crystal, symmetry, case, theory, remark, result
TaN (tantalum(III) nitride), Fm-3m, "free-standing (100) nanofilm (thickness 0.44 nm), 2 atomic layers thick, [011] transport direction, T = 300 K", PBEsol on rescaled r2SCAN geometries, not checked against measurements, width-normalised ballistic conductance for a chemical potential shift of -0.2 eV 9.72 G₀/nm; width-normalised ballistic conductance for a chemical potential shift of -0.1 eV 10.0 G₀/nm; width-normalised ballistic conductance for a chemical potential shift of +0.1 eV 10.7 G₀/nm; width-normalised ballistic conductance for a chemical potential shift of +0.2 eV 10.9 G₀/nm
TaAl3, I4/mmm, "D022 structure, in uniaxial strain normal to (001), lateral lattice held", DFT (PBEsol), past the first instability in r2SCAN, true stress σ at a tensile strain of 18% 29.4 GPa; true stress σ at a tensile strain of 21% 30.5 GPa; true stress σ at a tensile strain of 24% 31.0 GPa; true stress σ at a tensile strain of 27% 30.8 GPa; true stress σ at a tensile strain of 30% 30.1 GPa
isolated Fe adatom on Pt(100), -, -, r2SCAN+rVV10, -, energy change on exchange with a surface atom 0.354 eV
a-InZnO (In:Zn = 1:1), -, "Zn atom (bonded to 4 O; 2.64 Å from the defect) at interstitial H (charge -1; as a hydroxyl; nearest metals Zn at 2.4 Å, Zn at 2.5 Å, Zn at 2.6 Å, Zn at 2.8 Å and In at 3.3 Å)", HSE06 on r2SCAN geometries, "such values missed their lab check; a learned potential made the glass; it may ionize in a larger cell; metals trap two of the electrons, and in HSE06 such forms are almost never as stable as charge +1; the sign means little, as η is near 1", ⁶⁷Zn NMR quadrupolar coupling parameter C_Q 13.9 MHz